Formula; Space group; System; Method; Remark; Result; lab value
cubic Laves phase YIr₂; -; neutral Hᵢ center, in the yttrium-rich limit, using a cell of 24 atoms; LAK; doubtful: it includes the strain energy of another functional's geometry; formation energy 0.49 eV; -
CuPt-ordered In₀.₅Al₀.₅P; R3m, rhombohedral; -; PBEsol+D3(BJ); -; volume 22.6 Å³/atom; -
ordered Al₀.₆₂₅Ga₀.₃₇₅N; P4̄, tetragonal; -; HSE06@PBE; -; computed band gap 4.32 eV; -
CsCl-type thorium monoarsenide; -; -; PET-MAD-S 1.6 (machine-learned potential); -; "shear modulus (Hill average) 14.47 GPa; Young's modulus (Hill average) 41.05 GPa; elastic constant C11 156.8 GPa; elastic constant C12 47.19 GPa; elastic constant C44 3.18 GPa; Poisson's ratio (Hill average) 0.418"; -
trilithium arsenide; P6/mmm, hexagonal; neutral V_Li center (6-fold site), 32-atom supercell; PBE0; doubtful; "net spin moment of the cell 0.000 μB; largest spin moment on one atom 0.000 μB"; -
rock-salt magnesia; -; (110) face, 6.0 Å slab; PBE0@PBE; -; computed smallest direct gap 4.369 eV; bulk MgO (magnesia, Fm-3m): band gap = 7.8 eV
2H-WTe2; P63/mmc; sheet, 3 layers; GLLB-SC; -; computed smallest direct gap 1.394 eV; -
NiCoO₂; R3̄m, rhombohedral; (112̄0) face, 8.3 Å slab; PBEsol; -; work function 4.58 eV; -
Mg₃Zr₃Tl₂; Amm2, orthorhombic; Nb_Zr center (site 1 of 2), x_Nb = 16.7%; LDA; -; density of states within about 0.4 eV of the Fermi level 0.669 states/eV per atom; -
ordered Sc₀.₄In₀.₂Al₀.₄N; R3m, rhombohedral; Zn_In center, 1 out of 4; r²SCAN+rVV10+SOC; doubtful: it includes the strain energy of another functional's geometry; substitution energy 0.79 eV; -
Si3H; -; sheet, with Cl for the outermost H; HSE06; -; computed smallest direct gap 2.364 eV; -
SnGe₂; P3m1, trigonal; neutral Ge_Sn center (site 2 of 2), 24-atom supercell; PBEsol; -; density of states within about 0.4 eV of the Fermi level 0.092 states/eV per atom; -